B3LYP-D4/C-PCM predicts that the aqueous oxidation of the Si-B bond of SiH2(OH)-BH3⁻ (a cluster model of boron-doped silicon) by H2O2 with HCl (extra explicit H2O: 3, etchant: 1 M and preassociated, oxidation: single-step) (remark: this method missed its lab check; another of the molecules may react from a side branch more easily; a lower path may exist) has a Gibbs energy rise at 25 °C (between the two points that set ωB97M-V's barrier) of 95.8 kJ/mol.

B3LYP-D4/C-PCM gives the wet-etch step in which aqueous OH⁻ breaks the Si-O bond of the SiO2 cluster model Si(OSiH3)F2-OSiH3 (plus 4 explicit H2O, etchant conc. 1 M, proceeding associatively) (remark: this method missed its lab check) a Gibbs energy rise at 25 °C (between the two points that set ωB97M-V's barrier) of 55.6 kJ/mol.

B3LYP-D4/C-PCM gives hydrolytic cleavage of the silicon–germanium bond of the SiGe model compound SiH2(OH)-GeH3 facilitated by aqueous NH3 (plus 3 explicit H2O, etchant conc. 1 M, proceeding associatively) (remark: this method missed its lab check; ωB97M-V's barriers for Ge and SiGe are far above those from measured etch rates) a Gibbs energy rise at 25 °C (between the two points that set ωB97M-V's barrier) of 55.2 kJ/mol.

B3LYP-D4/C-PCM gives HF2⁻-mediated Si–Ge bond breaking with NH4⁺ participation in the SiGe model compound Si(GeH3)3-GeH3 in water (extra explicit H2O: 3, etchant: 1 mol/L, preassociated, pathway: direct, no adduct) (remark: this method missed its lab check; ωB97M-V's barriers for Ge and SiGe are far above those from measured etch rates) a Gibbs energy rise at 25 °C (between the two points that set ωB97M-V's barrier) of 133.9 kJ/mol.

B3LYP-D4/C-PCM predicts that Si-H bond cleavage in SiH(SiH3)(OH)-H (Si cluster model) by aqueous F⁻ (plus 3 explicit H2O, etchant conc. 1 M, proceeding associatively) (remark: this method missed its lab check) has a Gibbs energy rise at 25 °C (between the two points that set ωB97M-V's barrier) of 94.6 kJ/mol.

B3LYP-D4/C-PCM gives the aqueous-phase hydrolysis of the Ge-Se linkage by H3O⁺ in the GeH2(OH)-SeGeH3 cluster representing GeSe (plus 3 explicit H2O, etchant conc. 1 M, proceeding associatively) (remark: this method missed its lab check; probably too high, as the hydronium must stay beside the bond) a Gibbs energy rise at 25 °C (between the two points that set ωB97M-V's barrier) of 86.0 kJ/mol.

B3LYP-D4/C-PCM gives the Si–H bond of the SiGe model cluster Si(GeH3)3–H oxidized by aqueous CH3C(O)OOH in the presence of HF (extra explicit H2O: 3, etchant: 1 M and preassociated, oxidation: single-step) (remark: this method missed its lab check) a Gibbs energy rise at 25 °C (between the two points that set ωB97M-V's barrier) of 119.1 kJ/mol.

B3LYP-D4/C-PCM predicts that silicon oxidation by aqueous H2O2 in the cluster approximation (Si-Si bond of Si(OH)3-Si(SiH3)3) (microsolvated by 3 additional H2O, c(etchant) = 1 mol/L, oxidation in multiple steps) (remark: this method missed its lab check) has a Gibbs energy rise at 25 °C (between the two points that set ωB97M-V's barrier) of 86.1 kJ/mol.